{"formula": "Na2LiMoO3F3", "sg": "R3", "xc": "CHGNet 0.3.0 (machine-learned potential)", "remark": "doubtful: the cell and its end members may not have kept one structure", "excess enthalpy over a mechanical mixture of R3 Na3MoO3F3 and R3 Li3MoO3F3 [meV per atom]": -1.399}